{"compound": "amorphous InGaZnO4 of low density (5.24 g/cm³)", "system": "Ga atom (with a share of the trapped electrons; neighbours O at 1.90, 1.92 and 1.96 Å; nearest metal In at 2.70 Å; 2.69 Å from the defect) at interstitial H (charge -1; as a hydroxyl; nearest metals Zn at 2.4 Å, Zn at 2.4 Å, Ga at 2.7 Å, In at 3.0 Å and Zn at 3.4 Å)", "method": "HSE06 ΔSCF on r2SCAN geometries", "remark": "not checked against measurements; a learned potential made the glass; metals trap two of the electrons, and in HSE06 such forms are almost never as stable as charge +1; includes a lasting rearrangement of the glass; without the cell's charged background, about 0.2 eV higher per unit of positive charge", "Ga 2p core-level shift (CLS) from the mean Ga binding energy in the pristine film [eV]": -0.47}